DFT results

orthorhombic thallium oxychloride (TlOCl) (Pmmn, no. 59) by HSE06+D3(BJ) → calculated minimum direct band gap 2.344 eV
orthorhombic MgCd2SnO4 (Imm2, no. 44), under 5 GPa pressure by r²SCAN → electronic DOS in a window of about ±0.2 eV centered on the Fermi energy 0.049 states/eV per atom
simple cubic barium bismuthate, under 4.5 GPa pressure by GGA-PBEsol (remark: doubtful: the cells may differ in a second way, such as a distortion that only some of them made, so their differences needn't come from the stated change) → electronic DOS in a window of about ±0.4 eV centered on the Fermi energy 0.141 states/eV per atom
rhombohedral Ca2LaTaO6 (R-3, no. 148) by LDA (remark: doubtful: it includes the strain energy of another functional's geometry) → enthalpy of formation -3.4 eV per atom